{"compound": "In3AlGa2P5As", "space_group": "No. 1", "method": "PET-OMAD-S (machine-learned potential)", "formation energy [eV per atom]": -0.3}
{"compound": "Al2SeS", "system": "neutral Se vacancy in a sheet, 36-atom cell", "method": "GGA-PBEsol", "remark": "doubtful", "ionization potential [eV]": 5.7}